Cu3 K1 Na2 P2 (#166) by DD-r2SCANH with spin-orbit coupling -> smallest vertical gap relative to the band gap E_g, both from DD-r2SCANH 0.00 eV
Ag2CdSiS4 (I-42m) by r2SCAN meta-GGA -> net spin moment 0.00 μB/atom
Hf3Pt3Sb4 (I-43d) by r2SCAN meta-GGA -> G-modulus 54 GPa, E 143 GPa
Hf3N4 (Pnma) by r2SCAN meta-GGA -> enthalpy of formation -1.87 eV per atom
BeSiN₂ (beryllium silicon nitride) (#29) by r2SCAN meta-GGA -> crystal density 3.13 g/cm3, atomisation energy per atom 5.87 eV per atom; vs experimental value: BeSiN2 (wurtzite, P63mc): density 3.24 g/cm³ (calculated from lattice parameters, X-ray)
2H-SiC (P63mc), interstitial H by the study of a defect (r2SCAN+rVV10, against HSE06's band edges) -> ΔH_f of the defect at E_F = E_VBM + E_g/2 in its most favorable growth limit 2.97 eV
ordered AlSb₀.₇₅As₀.₂₅ (#31), (1 2 0) surface plane by r2SCAN+rVV10 -> surface energy σ 0.73 J m⁻²
Ca1 Zr35 (#191) by r2SCAN meta-GGA -> net spin moment 0.00 μB/atom